Simulation summary

| Formula | Case | Theory | Remark | Electrostatic potential jump across the slab, top minus bottom vacuum [V] |
|---|---|---|---|---|
| monolayer GaSe on a polar monolayer of α-In2Se3-type In2Te3 | 2×2 on √3×√3 cells, rotated by 30°, the polar layer strained to fit, the polar layer's dipole towards GaSe, which lies on its fourfold side | HSE06-D3(BJ) on r2SCAN+rVV10 geometries | not checked against measurements | 1.041 |
| ZrSe2 monolayer supported on a polar α-In2Se3-like In2S3 monolayer | commensurate 1×1/1×1 heterobilayer, strain applied to the polar layer, whose dipole points at ZrSe2 on its 4-fold coordinated face | r2SCAN+rVV10 | not checked against measurements | 1.649 |
| GaS monolayer supported on a polar α-In2Se3-like Ga2Te3 monolayer | √3×√3 polar layer rotated 30° and strained to the 2×2 GaS lattice, with its polarization and tetrahedrally coordinated side toward the overlayer | rev-vdW-DF2 | not checked against measurements | 0.686 |
| heterostructure of monolayer WSe2 on polar monolayer CuBiP2Se6 | 2×2-on-1×1 heterostructure, misfit strain in the polar layer, its Cu side in contact, its dipole directed toward WSe2 | HSE06-D3(BJ) on r2SCAN+rVV10 geometries | not checked against measurements | 0.313 |
| heterostructure of monolayer GaS on polar monolayer CuGaP2Se6 | (√3×√3)R30° on (1×1), polar layer strained to fit, with GaS on its Cu-free face and its dipole pointing away from that face | optB86b-vdW | not checked against measurements; the polarity is only the starting one, as the polar layer doesn't keep both | -0.060 |